DFT results

revTPSS run on CNNbTi in R3m, no. 160 finished: volume = 10.4 Å³/atom
DFT-LDA run on Ce2SnS5 in Pbam finished: lattice constant a = 7.460 Å, lattice constant b = 10.97 Å, lattice constant c = 3.962 Å, density = 5.730 g/cm³, mean distance to the nearest neighbour = 2.645 Å, shortest distance from S to its first shell of neighbours = 2.565 Å
PBE+D3(BJ) run on Hg6SeS2Te3 in P31m finished: volume = 31.4 Å³/atom
DFT (PBE) run on CsCl-type HgMn in Pm-3m, no. 221 finished: bulk modulus = 78 GPa
MACE-MPA-0 (machine-learned potential) run on O6PbSr2Ti in P4/mmm, no. 123 finished: shear modulus (Hill average) = 72.24 GPa, Young's modulus (Hill average) = 184.2 GPa, elastic constant C11 = 235.1 GPa, elastic constant C12 = 97.94 GPa, elastic constant C13 = 78.80 GPa, elastic constant C33 = 244.7 GPa
DFT-LDA run on Hf2S4Se3TeTi2, two-dimensional structure, +1.5% uniaxial strain along a shortest lattice vector (remark: doubtful) finished: ionization energy = 5.65 eV
r2SCAN meta-GGA run on Sn3TeSe3S2 in R3 finished: hole mass (harmonic mean over directions) = 1.006 m_e
DFT-LDA run on Al3As3Ga2P2 in R3m, no. 160, +2% uniaxial strain along [1-100] finished: hole mass (harmonic mean over directions) = 0.197 m_e
DFT (PBEsol) run on tetragonal BaTiO3 in P4mm, +1.8% shear strain between [110] and [001] (remark: doubtful: the cells may differ in a second way, such as a distortion that only some of them made, so their differences needn't come from the stated change) finished: energy relative to the unstrained cell = 0.388 meV/atom, shear stress = 1.609 GPa
DFT (PBEsol) run on AlAs3In6P4 in R3m, no. 160, +0.5% uniaxial strain along [0001] finished: volume = 25.9 Å³/atom
DFT (PBEsol) run on Br2CsIPb in P4/mmm, no. 123, +1.6% biaxial strain in the (100) plane, other dimensions held finished: mean in-plane stress, positive in tension = 0.766 GPa
HSE06@PBE run on AgCl6Cs2Sb double perovskite, +2% biaxial strain in the (110) plane finished: calculated band gap = 2.14 eV
r2SCAN meta-GGA run on BaGaGeH in P3m1, no. 156, +4.5% biaxial strain in the (11-20) plane, other dimensions held finished: calculated band gap = 0.00 eV
r2SCAN meta-GGA run on TaZn3 in Pm-3m finished: density = 10.63 g/cm³, mean distance to the nearest neighbour = 2.751 Å, lattice constant a = 3.890 Å, mean distance from the Zn site to its 12 nearest neighbours = 2.751 Å
RPBE run on GeHf2O8Si in I-4, no. 82 (remark: doubtful) finished: hole mass (harmonic mean over directions) = 1.500 m_e
PBE+U run on KO4VY in Pbcm, no. 57 finished: lattice constant a = 12.57 Å, lattice constant b = 5.568 Å, lattice constant c = 5.481 Å